{"formula": "amorphous In-Zn oxide (In:Zn = 2:1)", "case": "O atom (bonded to 1 In and 3 Zn at 1.93 to 2.24 Å), defect-free, quenched sample 6", "xc": "HSE06 on r²SCAN geometries", "remark": "such values missed their lab check; a learned potential made the glass", "quadrupole coupling C_Q of ¹⁷O [MHz]": 1.23}
{"formula": "single hydrogen atom at an oxygen vacancy site in amorphous In-Ga-Sn oxide, cation ratio In:Ga:Sn = 4:1:1", "case": "mean over sites", "xc": "DD-PBE0", "remark": "a learned potential made the glass; not checked against measurements", "reaction energy per H of filling the vacancy from H2 gas (negative if favourable) (charge 0 when empty and +1 when filled, Fermi level at the conduction band minimum) [eV]": -0.25, "reaction energy per H of filling the vacancy from H2 gas (negative if favourable) (charge +2 when empty and +1 when filled, Fermi level at the conduction band minimum) [eV]": -0.50}